| Crystal | Case | Theory | Remark | ⁹¹Zr isotropic hyperfine coupling constant [MHz] |
|---|---|---|---|---|
| monoclinic zirconia | F dopant on an O site (F_O), charge 0, spin 1/2, on the O site with 3 Zr at a mean 2.09 Å, about C1 symmetry, nucleus: Zr with 7 O at 2.06 to 2.25 Å, 3.41 Å from the atom with the most spin | PBEsol on HSE06 geometries | hardly checked against measurements for such a metal; much of the isotropic part may be the PAW potential's error; the isotropic part is numerically unsure by about 3 MHz; the orbital term is left out, and may be large; the isotropic part lacks core polarization | -5.07 |